## F_O in amorphous In-Ga-Zn-O (In:Ga:Zn = 2:3:1), O site with bonds of 1.91 Å to Ga, 1.95 and 1.98 Å to Zn and 2.20 Å to In before substitution
HSE06 (relaxed in HSE06) results
remark: a learned potential made the glass; not checked against measurements; one site in one model; a lower form of another sort isn't counted
O vacancy filling energy relative to ½F2 (q = 0 empty, q = +1 filled, EF at the CBM, negative if exothermic): -3.91 eV
O vacancy filling energy relative to ½F2 (q = +2 empty, q = +1 filled, EF at the CBM, negative if exothermic): -4.98 eV

## substitutional Cl on the O site in amorphous Ga-Zn-O (Ga:Zn = 1:1), in place of an O atom that had two Ga neighbors at 1.85 and 1.89 Å and one Zn neighbor at 1.97 Å
HISS results
remark: a learned potential made the glass; not checked against measurements; one site in one model
O vacancy filling energy relative to ½Cl2 (q = 0 empty, q = +1 filled, EF at the CBM, negative if exothermic): -1.39 eV
O vacancy filling energy relative to ½Cl2 (q = +2 empty, q = +1 filled, EF at the CBM, negative if exothermic): -2.18 eV

## substitutional N on the O site in amorphous Ga-Zn-O (Ga:Zn = 2:1), in place of an O atom that had two Ga neighbors at 1.80 and 1.84 Å and one Zn neighbor at 2.13 Å
HSE06 (relaxed in HSE06) results
remark: a learned potential made the glass; not checked against measurements, and a related check on crystals missed; one site in one model
O vacancy filling energy relative to ½N2 (q = 0 empty, q = -1 filled, EF at the CBM, negative if exothermic): 0.04 eV
O vacancy filling energy relative to ½N2 (q = +2 empty, q = -1 filled, EF at the CBM, negative if exothermic): -0.95 eV

## one F atom replacing one O atom in a-In2O3, O site originally coordinated by four In atoms at 2.12, 2.12, 2.18 and 2.25 Å
r2SCAN results
remark: a learned potential made the glass; not checked against measurements; one site in one model
O vacancy filling energy relative to ½F2 (q = 0 empty, q = +1 filled, EF at the CBM, negative if exothermic): -5.69 eV
O vacancy filling energy relative to ½F2 (q = +2 empty, q = +1 filled, EF at the CBM, negative if exothermic): -4.75 eV

## Cl_O in amorphous In-Ga-Zn-O (In:Ga:Zn = 10:1:1), in place of an O atom that had three In nearest neighbors at 2.01, 2.12 and 2.14 Å
r2SCAN results
remark: a learned potential made the glass; not checked against measurements; one site in one model; includes a lasting rearrangement of the glass
O vacancy filling energy relative to ½Cl2 (q = 0 empty, q = +1 filled, EF at the CBM, negative if exothermic): -2.13 eV
O vacancy filling energy relative to ½Cl2 (q = +2 empty, q = +1 filled, EF at the CBM, negative if exothermic): -2.01 eV

## Cl_O in amorphous In-Ga-Zn-O (In:Ga:Zn = 3:2:1), on a fourfold-coordinated O site with Ga (1.88, 1.89 Å) and In (2.25, 2.29 Å) neighbors in the defect-free host
r2SCAN results
remark: a learned potential made the glass; not checked against measurements; one site in one model; includes a lasting rearrangement of the glass
O vacancy filling energy relative to ½Cl2 (q = 0 empty, q = +1 filled, EF at the CBM, negative if exothermic): -1.97 eV
O vacancy filling energy relative to ½Cl2 (q = +2 empty, q = +1 filled, EF at the CBM, negative if exothermic): -2.05 eV

## substitutional N on the O site in amorphous Ga-Zn-O (Ga:Zn = 1:2), substitution at O sites coordinated to 2 Ga and 1 Zn, mean of 3 sites
HSE06 results
remark: a learned potential made the glass; not checked against measurements, and a related check on crystals missed
O vacancy filling energy relative to ½N2 (q = 0 empty, q = -1 filled, EF at the CBM, negative if exothermic): -0.66 eV
O vacancy filling energy relative to ½N2 (q = +2 empty, q = -1 filled, EF at the CBM, negative if exothermic): -1.78 eV

## Cl_O in amorphous In-Ga-Zn-O (In:Ga:Zn = 3:1:1), oxygen site, original nearest neighbors: Ga 1.83 Å, In 2.07 Å, In 2.20 Å
DD-PBE0 results
remark: a learned potential made the glass; not checked against measurements; one site in one model; includes a lasting rearrangement of the glass
O vacancy filling energy relative to ½Cl2 (q = 0 empty, q = +1 filled, EF at the CBM, negative if exothermic): -1.83 eV
O vacancy filling energy relative to ½Cl2 (q = +2 empty, q = +1 filled, EF at the CBM, negative if exothermic): -2.66 eV

## substitutional F on the O site in amorphous Ga-Zn-O (Ga:Zn = 1:5), O site originally coordinated by four Zn atoms at 1.82, 2.05, 2.12 and 2.18 Å
HISS results
remark: a learned potential made the glass; not checked against measurements; one site in one model
O vacancy filling energy relative to ½F2 (q = 0 empty, q = +1 filled, EF at the CBM, negative if exothermic): -4.40 eV